Formula	Symmetry	Theory	Remark	Result
Tl$_{2}$Ra$_{2}$O$_{5}$	Cc	DFT (r2SCAN)	-	decomposition energy per O$_{2}$ released 2.99 eV per molecule; first-step weight loss due to O$_{2}$ release 1.1 %
pyrite-type MgO$_{2}$	-	DFT (r2SCAN)	the crystal is unstable	decomposition energy per O$_{2}$ released -0.67 eV per molecule
Sr$_{2}$ReO$_{5}$	C2/m	DFT (r2SCAN)	the crystal is unstable	decomposition energy per O$_{2}$ released 5.17 eV per molecule
Ba$_{2}$BiInO$_{6}$	Fm$\bar{3}$m	DFT (r2SCAN)	-	decomposition energy per O$_{2}$ released 2.81 eV per molecule; first-step weight loss due to O$_{2}$ release 1.8 %
Ba2LuBiO6	Fm-3m	DFT (r2SCAN)	-	decomposition energy per O$_{2}$ released 3.96 eV per molecule; first-step weight loss due to O$_{2}$ release 2.1 %
LaNiO3	R-3c	DFT (r2SCAN)	-	decomposition energy per O$_{2}$ released 3.54 eV per molecule; first-step weight loss due to O$_{2}$ release 3.3 %
AgSO4	C2/c	DFT (r2SCAN)	-	decomposition energy per O$_{2}$ released 0.48 eV per molecule; first-step weight loss due to O$_{2}$ release 3.9 %
double perovskite Ba$_{2}$ScSbO$_{6}$	-	DFT (r2SCAN)	-	decomposition energy per O$_{2}$ released 6.58 eV per molecule; first-step weight loss due to O$_{2}$ release 8.9 %
SrAg$_{2}$O$_{4}$	I4$_{1}$/a	DFT (r2SCAN)	-	decomposition energy per O$_{2}$ released 1.08 eV per molecule; first-step weight loss due to O$_{2}$ release 4.4 %
Ba2RhNbO6	Fm-3m	DFT (r2SCAN)	-	decomposition energy per O$_{2}$ released 4.20 eV per molecule; first-step weight loss due to O$_{2}$ release 4.2 %
K4PbO4	Cmcm	DFT (r2SCAN)	the crystal is unstable	decomposition energy per O$_{2}$ released 2.36 eV per molecule
BaLaNiO$_{4}$	I4mm	DFT (r2SCAN)	the crystal is unstable	decomposition energy per O$_{2}$ released 2.31 eV per molecule